Computed values

| formula | space group | system | functional | remark | result | experimental value |
|---|---|---|---|---|---|---|
| Nb2TaZrHfN5 | Imm2 | - | r2SCAN | doubtful: it includes the strain energy of another functional's geometry | formation energy per atom -1.48 eV/atom | - |
| CuMo2 | P-3m1 | - | EAM (force field) | - | frequency of the lowest Γ-point optical mode (negative values denote imaginary frequencies) 24.32 cm^-1 | - |
| hexagonal ε-niobium nitride | - | initial space group P63/mmc, form 1 | SevenNet-l3i5 (machine-learned potential) | - | formation energy per atom -0.91 eV/atom | NbN (phase not stated): formation enthalpy = -59 kcal/mol (298 K) |
| AlB2N3 | Cm | +1.2% shear strain between [010] and [100] | HSE06@PBE | - | calculated E_gap 3.99 eV | - |
| ReMoW2S8 | Pmm2 | - | GFN1-xTB (tight binding) | doubtful: it relaxed to a cell whose proportions differ from the given one's by over 8% | frequency of the lowest Γ-point optical mode (negative values denote imaginary frequencies) 20.39 cm^-1 | - |
| LiAsSe2 | R-3m | - | PBE | - | elastic constant C33 66.94 GPa; elastic constant C44 23.51 GPa; polycrystalline Poisson's ratio ν (Hill average) 0.225; polycrystalline longitudinal sound velocity 4.205 km s⁻¹; polycrystalline transverse sound velocity 2.506 km s⁻¹; Debye characteristic temperature from elastic data 299.1 K | - |
| Ga2TeSe | P63mc | - | LDA | - | formation energy per atom -0.40 eV/atom | - |
| K3Cu3As2 | R-3m | - | SevenNet-0 (machine-learned potential) | - | cell volume per atom 25.2 Å³ per atom | - |